At the r2SCAN level, Cu2ZnSiTeS3 [Cm] shows an RMS atomic displacement (S, a axis, 298 K) of 0.091 Å, a square root of the b-axis mean-square displacement of S at 298 K of 0.091 Å and a root-mean-square displacement of sulfur along the c axis at 298 K of 0.088 Å.
According to r²SCAN + SOC, manganese hexafluorozirconate [C2/m] has a MCA constant of 0.015 MJ/m³.